Computed values

r2SCAN+rVV10//rev-vdW-DF2 run on bond-breaking step MoO₂Br₂* → MoOBr₂* + oxygen adatom on molybdenum (321) with a preadsorbed CO density of 7.2 nm⁻², surface cell area 1.11 nm² (remark: the same calculation in rev-vdW-DF2 missed its lab check on clean surfaces' barriers; the layer rearranges into a higher form than its reference, and a lower one may exist; it may split as it lands) finished: activation barrier relative to the adsorbed reactant = 0.48 eV
optB88-vdW//rev-vdW-DF2 run on reaction Ru(hfac)2(CO)2* → Ru(CF3C(O)CC(CF3)O)(hfac)(CO)2* + H* on Ru(0001) precovered with 5.0 O per nm², 1.59 nm² cell, hfac: hexafluoroacetylacetonate (remark: the same calculation in rev-vdW-DF2 missed its lab check on clean surfaces' barriers; the barrier may be too high, as the path starts above the reactants' lowest state) finished: activation barrier relative to the adsorbed reactant = 1.41 eV, ΔEa,app (covered − clean), with gas-phase reference states = 1.28 eV
RPBE//rev-vdW-DF2 run on surface reaction Rh(hfac)(CO)₂* -> Rh(CF₃C(O)CC(CF₃)O)(CO)₂* + H* over the (211) facet of Rh precovered with 5.6 NH per nm², 1.78 nm² cell, hfac: hexafluoroacetylacetonate (remark: the reactant is unbound in this method, so this means little) finished: activation barrier relative to the adsorbed reactant = 1.35 eV
optB88-vdW//rev-vdW-DF2 run on reaction ZrF₄* → ZrF₃* + F* on Al-terminated D023-ZrAl₃(110) (remark: the same calculation in rev-vdW-DF2 missed its lab check) finished: activation barrier relative to the adsorbed reactant = 1.09 eV, Ea,app (from the gas-phase reactant) = -1.18 eV
r2SCAN+rVV10//rev-vdW-DF2 run on elementary step *CH₃CH₂CH₂CH → *CH₃CH₂CH₂C + *H on tetragonal-phase MoSi₂(110) with mixed Mo/Si termination (remark: the same calculation in rev-vdW-DF2 missed its lab check) finished: activation barrier relative to the adsorbed reactant = 0.29 eV
r2SCAN+rVV10//rev-vdW-DF2 run on Ir–F bond scission of IrF* to Ir* + F* over Ir(100) (remark: the same calculation in rev-vdW-DF2 missed its lab check) finished: activation barrier relative to the adsorbed reactant = 1.44 eV
optB88-vdW//rev-vdW-DF2 run on the reaction Al(C2H5)Cl* → AlCl* + C2H5* on Al-terminated Ni2Al3(10-11) (remark: the same calculation in rev-vdW-DF2 missed its lab check; the barrier may be too low, as DFT didn't follow the whole path) finished: activation barrier relative to the adsorbed reactant = 0.37 eV
optB88-vdW//rev-vdW-DF2 run on the reaction CH3CH(CH2)CH3* → CH3C(CH2)CH3* + H* on Al/Ru-terminated RuAl(110) (remark: the same calculation in rev-vdW-DF2 missed its lab check) finished: activation barrier relative to the adsorbed reactant = 0.11 eV